H interstitial near the amorphous HfO$_{2}$/monolayer WS$_{2}$ interface, 0.4 Å into monolayer WS$_{2}$ from interface 2, bonded to 1 O in charge state +1 and to 1 Hf in charge state -1
functional: TASK
remark: one site in one model; one charge is only metastable; the same calculation in HSE06 missed its lab check
trap energy above the valence band of 1L WS$_{2}$, +1/0 transition: 4.05 eV
trap energy above the valence band of 1L WS$_{2}$, +1/-1 transition: 2.60 eV